monoclinic HfO$_{2}$, defect pair of Lu incorporated on the Hf sublattice and W incorporated on the Hf sublattice ($\mathrm{Lu_{Hf}}$–$\mathrm{W_{Hf}}$), charge 0, spin 1/2, about C1 symmetry, nucleus: W with 7 O at 1.92 to 2.22 Å, part of the defect and with the most spin; DD-PBE0 on HSE06 geometries (remark: transition-metal guests' couplings missed their lab check; the orbital term is left out, and may be large; the isotropic part lacks core polarization); axial ¹⁸³W hyperfine coupling b (A∥ = a + 2b): 36.8 MHz